DFT results

Calculations on iron incorporated on the copper sublattice (Fe<sub>Cu</sub>) in CuBS<sub>2</sub> in I-42d, #122 (1 in 8) with DFT (PBEsol) yield a net spin magnetic moment per cell of 3 μ_B and a largest atomic spin magnetic moment of 2.439 μ_B.
Calculations on antimony incorporated on the magnesium sublattice (Sb<sub>Mg</sub>) in CaIrO3-type magnesium metasilicate (1 in 12) with mBJ yield a net spin magnetic moment per cell of 1 μ_B and a largest atomic spin magnetic moment of 0.323 μ_B.
With DFT (PBEsol), we obtain for chlorine incorporated on the oxygen sublattice (Cl<sub>O</sub>) (site 3 of 3) in AuAgBa<sub>4</sub>O<sub>6</sub> in Cmcm, #63 (1 in 12) (remark: doubtful: the moment doesn't fit the electron count, so bands are partly filled on this k-mesh) a net spin magnetic moment per cell of 0.829 μ_B and a largest atomic spin magnetic moment of 0.143 μ_B.
Calculations on a neutral lead vacancy (V<sub>Pb</sub>) in PbCdK<sub>2</sub>O<sub>4</sub> in P2/m, #10 (32-atom cell) with DFT (PBEsol) yield a net spin magnetic moment per cell of 4 μ_B and a largest atomic spin magnetic moment of 0.590 μ_B.
With SCAN+rVV10, we obtain for P substituting for Se (next to 4 Cd) in Cd3Hg3S4Se2 in P3m1 (1 in 6) (remark: doubtful) a net spin magnetic moment per cell of 0.458 μ_B and a largest atomic spin magnetic moment of 0.062 μ_B.
Calculations on a neutral Ti-on-Sc antisite (site 2 of 4) in Sc4HfTiO10 in Cm (48-atom cell) with r2SCAN meta-GGA yield a net spin magnetic moment per cell of 1 μ_B and a largest atomic spin magnetic moment of 0.464 μ_B.
Calculations on P substituting for O in α-cristobalite GeO2 in P41212 (1 in 16) with vdW-DF-cx yield a net spin magnetic moment per cell of 1 μ_B and a largest atomic spin magnetic moment of 0.774 μ_B.
Calculations on vanadium incorporated on the copper sublattice in stannite-type CZGSe (1 in 8) with DFT (PBEsol) (remark: doubtful: the moment doesn't fit the electron count, so bands are partly filled on this k-mesh) yield a net spin magnetic moment per cell of 2.444 μ_B and a largest atomic spin magnetic moment of 1.920 μ_B.
Calculations on iron incorporated on the molybdenum sublattice (Fe<sub>Mo</sub>) (site 4 of 4) in Mo<sub>2</sub>S<sub>3</sub>Te in Pmm2, #25 (1 in 8) with PBEsol+SOC (remark: doubtful) yield a net spin magnetic moment per cell of 2.028 μ_B.
With DFT-LDA, we obtain for Cd substituting for Ga (site 2 of 3) in InGa5PAs5 in P2 (1 in 10) (remark: doubtful) a net spin magnetic moment per cell of 0.003 μ_B and a largest atomic spin magnetic moment of 0.000 μ_B.
Calculations on cobalt incorporated on the aluminum sublattice (Co<sub>Al</sub>) in AlWO<sub>4</sub> in C2/m, #12 (25% Co) with PBEsol+SOC (remark: doubtful) yield a net spin magnetic moment per cell of 0.497 μ_B, a largest atomic spin magnetic moment of 0.461 μ_B and a maximum absolute site-resolved orbital moment m<sub>orb</sub> of 0.030 μ_B.
Calculations on germanium incorporated on the antimony sublattice (Ge<sub>Sb</sub>) (site 2 of 3) in Al<sub>2</sub>Ga<sub>5</sub>P<sub>4</sub>Sb<sub>3</sub> in Cm, #8 (1 in 9) with mBEEF (remark: doubtful) yield a net spin magnetic moment per cell of 0.245 μ_B and a largest atomic spin magnetic moment of 0.038 μ_B.
With MS2, we obtain for rhenium incorporated on the arsenic sublattice (Re<sub>As</sub>) (6-fold site) in As<sub>2</sub>Se<sub>3</sub> (arsenic selenide) in C2/m, #12 (1 in 12) a net spin magnetic moment per cell of 2 μ_B and a largest atomic spin magnetic moment of 1.306 μ_B.
With DFT (PBEsol), we obtain for phosphorus incorporated on the oxygen sublattice (P<sub>O</sub>) in K<sub>2</sub>H<sub>6</sub>PbO<sub>6</sub> in R-3, #148 (1 in 24) a net spin magnetic moment per cell of 1 μ_B.
Calculations on nickel incorporated on the thallium sublattice (Ni<sub>Tl</sub>) (site 1 of 2) in Tl<sub>2</sub>ScRbCl<sub>6</sub> in R3, #146 (1 in 6) with r2SCAN meta-GGA yield a net spin magnetic moment per cell of 1 μ_B and a largest atomic spin magnetic moment of 0.976 μ_B.
With r2SCAN meta-GGA, we obtain for Sn substituting for In (site 2 of 2) in Gd3InO6 in R-3 (1 in 4) a net spin magnetic moment per cell of 85 μ_B and a largest atomic spin magnetic moment of 6.918 μ_B.